Simulation summary

| crystal | system | method | remark | result |
|---|---|---|---|---|
| H-elimination step cyclo[CH₂CH₂CH₂CH₂CH₂CH₂CH₂CH₂]* → cyclo[CH₂CH₂CH₂CH₂CH₂CH₂CH₂CH]* + H* on an Ir(111) slab | - | r2SCAN+rVV10//rev-vdW-DF2 | not checked against measurements | reaction energy (each species adsorbed separately) -0.14 eV |
| (0001) face of beta-Si₃N₄ bearing 6.0 NH₂ and 6.0 NH species per square nanometre | surface N atom (bonded to 2 H and Si, and to Al of the adsorbate; donating an H bond to N; level with the adsorbate-free surface's top heavy atom; one of 2 alike) beside the adsorbed product of the step N-AlMeCl* + NH3 → N-AlCl(NH2)* + CH4 (earlier: AlMe2Cl monomer binds at N-H and loses Me as CH4), θ = 0.67 nm⁻² | HSE06 ΔSCF on r2SCAN+rVV10 geometries | its lab check passed, but had no case like this; the product may have lower forms | core-level N 1s binding energy (from the vacuum level of the adsorbate-free surface, calibrated to one measured line) 402.71 eV; core-level N 1s binding-energy shift (relative to the substrate's own line) 2.28 eV |
| the reaction CH3CH(C)NC(CH3)N* → CH3C(N)N* + CH3CHC* on Co(0001) | - | rev-vdW-DF2 | this method missed its lab check | activation barrier from the adsorbed reactant 0.75 eV |
| gaseous IrCl(OH) | name: chloro(hydroxo)iridium | binary-encounter-Bethe (BEB) theory on Hartree-Fock orbitals with an ωB97M-V threshold | not checked against measurements; its ionization threshold is unsure; Hartree-Fock's electronic state may differ from DFT's | total electron-impact ionization cross section at 70 eV 9.56 Å²; total electron-impact ionization cross section at 100 eV 9.49 Å²; total electron-impact ionization cross section at 200 eV 7.80 Å²; total electron-impact ionization cross section at 500 eV 4.72 Å²; total electron-impact ionization cross section at 1000 eV 2.90 Å² |